| formula | symmetry | case | functional | remark | result |
|---|---|---|---|---|---|
| CoNi3Cu2Al6 | Amm2 | Pb substituting for Al (next to 6 Al, 2 Cu and 6 Ni), 1 in 12 | r2SCAN+rVV10+SOC | doubtful: it includes the strain energy of another functional's geometry | substitution energy 2.95 eV |
| β-beryllium nitride (10-10) | - | 7.4 Å slab | LDA | - | ionization energy 4.98 eV |
| triclinic NbNi2Te2Se | P-1, #2 | Ni(Se)^0 center, calculated in a cell of 36 atoms | rVV10 | - | density of states within about 0.4 eV of the Fermi level 0.735 states/eV per atom |
| tetragonal Ti-Ta-Mo compound TiTa2Mo5 | I4/mmm, #139 | - | r2SCAN+SOC | - | density of states within about 0.4 eV of the Fermi level 0.795 states/eV per atom |
| monoclinic SnSSe | C2/m, #12 | - | rVV10 | - | volume 25.4 Å³/atom |
| Rb2TeCl2Br4 | I4/m | S substituting for Te, 1 in 4 | HSE06 | - | calculated widest gap near the Fermi level 2.393 eV; calculated gap between filled and empty levels 2.393 eV |
| monoclinic Ta2W2Se7Te | Pm, #6 | Te(Ta)^0 center (next to 6 Se), 24-atom supercell, referenced to the pure elements | HSE06 | doubtful: it includes the strain energy of another functional's geometry | formation energy 5.52 eV |
| hexagonal Pd6SiSb2 | P-62m, #189 | - | PBEsol | - | elastic constant C33 159.6 GPa; elastic constant C44 41.22 GPa; Poisson's ratio (Hill average) 0.392; longitudinal speed of sound in a polycrystal 4.430 km/s; transverse speed of sound in a polycrystal 1.866 km/s; elastic Debye temperature 249.1 K |
| orthorhombic zinc aluminum gallium selenide ZnAlGaSe4 | Imma, #74 | - | r²SCAN | - | formation energy -0.79 eV/atom |
| orthorhombic vanadium tungsten silicide VW4Si10 | Fmmm, #69 | - | PET-OMat-S (machine-learned potential) | without LO-TO splitting | highest zone-center phonon frequency 433 cm-1 |
| cubic Ti-Nb-V compound TiNbV4 | F-43m, #216 | Zr(Nb) center, site fraction 1/4 | r²SCAN | - | lattice constant a 7.124 Å; mean distance from the doped site to its 16 nearest neighbours 3.032 Å; change in volume per atom 1.255 % |
| tetragonal Co-Pt-Pd compound Co5Pt2Pd | I4/mmm, #139 | Ga(Co) center (next to 8 Co and 4 Pt), site fraction 1/20 | PBEsol | - | density of states within about 0.4 eV of the Fermi level 1.135 states/eV per atom; spin polarisation near the Fermi level -60.11 %; net spin moment of the cell 37.53 μB; largest spin moment on one atom 1.841 μB |
| Au5Ga2Sn2 | P-1 | - | optPBE-vdW | - | formation energy -0.17 eV/atom |
| potassium copper oxide K2CuO2 | - | (110)-oriented film, about 11 Å thick, orientation given in the ordered crystal's axes, with mercury in place of the outermost copper | r²SCAN | - | net magnetic moment 0.10 μB/atom |
| InGa4Al3Se8 | P3m1 | neutral In-on-Ga antisite (site 1 of 4), 64-atom cell | r2SCAN+D3(BJ) | - | calculated widest gap near the Fermi level 1.367 eV; calculated gap between filled and empty levels 1.367 eV |
| RbNdO2 | R-3m | - | HSE06 | doubtful | calculated band gap 4.00 eV |
| Ca2AlBiO6 | P21/c | (010) surface, 11.1 Å film | r2SCAN+D3(BJ)-ATM | - | ionization energy 6.12 eV |
| Pd2Zn3Al2 | C2/m | (100) surface, 8.7 Å film | vdW-DF-cx | - | work function 4.13 eV |
| monoclinic Bi3As5Se12 | Pm, #6 | - | r²SCAN | - | formation energy -0.19 eV/atom |
| hexagonal Sc2PAs | P63/mmc, #194 | - | AM05 | - | density of states within about 0.2 eV of the Fermi level 0.170 states/eV per atom |
| hexagonal Ca-Ag-Bi compound CaAgBi (10-10) | P63mc, #186 | 4.2 Å slab | HSE06 | - | electron affinity 3.34 eV |
| orthorhombic Ta-Pt-Ni compound TaPt2Ni | Pmmn, #59 | - | r2SCAN+SOC | - | density of states within about 0.4 eV of the Fermi level 0.537 states/eV per atom |
| orthorhombic potassium sodium iodide K2NaI3 | Immm, #71 | - | r²SCAN | - | formation energy -1.74 eV/atom |
| tetragonal vanadium tungsten silicide VW4Si3 (101) | I4/mcm, #140 | 4.3 Å slab | r²SCAN | - | work function 4.57 eV |